Calculated properties

## pristine TiN(100), MoO2Cl2 adsorbed on a full inhibitor layer of hexamethyldisilazane (bound by SiMe3(NHSiMe3) → Si2C6H18N* + ½ H2; 1.7 per nm²), lateral cell area: 1.78 nm²
r2SCAN+rVV10 results
remark: not checked against measurements; its electronic state is in doubt
ΔE$_{ads}$ for the molecularly adsorbed state (negative = stable): -3.69 eV

## clean molybdenum (110) surface, Mo(CO)6 adsorbed on a full inhibitor layer of butylamine (bound by BuNH2 → C4H10N* + ½ H2; 5.9 per nm²), lateral cell area: 1.54 nm²
rev-vdW-DF2//r2SCAN+rVV10 results
remark: not checked against measurements
ΔE$_{ads}$ for the molecularly adsorbed state (negative = stable): -0.31 eV